With HSE06, we obtain for Cd4STe3 (Amm2) a calculated largest spacing between adjacent energy levels near the Fermi level of 1.073 eV and a calculated ε(lowest unoccupied) − ε(highest occupied) of 1.073 eV.
With rMS-RPBEl, we obtain for monoclinic Al2Ga4SeS5 (Cm, No. 8) a calculated bandgap energy of 1.92 eV.
Calculations on neutral Pb(Sr) in monoclinic SrPb2O2Cl2 (C2/m, No. 12) (pure-element reservoirs, 28-atom supercell) with HSE06 (remark: doubtful: it includes the strain energy of another functional's geometry) yield a defect formation enthalpy ΔHf of 4.22 eV.
With LDA, we obtain for the (001) orthorhombic NbAu2 surface (Cmcm, No. 63) (12.0 Å slab) (remark: doubtful: it includes the strain energy of another functional's geometry) a surface formation energy of 1.57 J/m2.